Calculated properties

Conduction electrons in La3Si6N11 (P4bm) was studied in r²SCAN + spin-orbit coupling, where its highest power factor over relaxation time (300 K) equals 15 ×10¹⁰ W/(m K² s), its highest power factor over relaxation time (600 K) equals 17 ×10¹⁰ W/(m K² s) and its highest power factor over relaxation time (900 K) equals 16 ×10¹⁰ W/(m K² s).